## tetragonal HfTa2MoC4 in I-4m2
DFT-LDA results
D(E) averaged from about 0.4 eV below to about 0.4 eV above E_F: 0.383 states/eV per atom